clean Mo(110), surface Mo atom (bonded to 10 Mo, and to W of the adsorbate; level with the adsorbate-free surface's top heavy atom; one of 2 alike) beside reacted WCl5 (split into ClW (on Mo) and 4 × Cl (on Mo)), coverage 0.89 per nm² by RPBE ΔSCF on r2SCAN+rVV10 geometries (remark: its lab check passed, but had no case like this; other products may be lower) => molybdenum 3d5/2 electron binding energy below the Fermi level after calibration against a single experimental peak 227.48 eV, Mo 3d5/2 core-level shift with respect to the substrate line -0.42 eV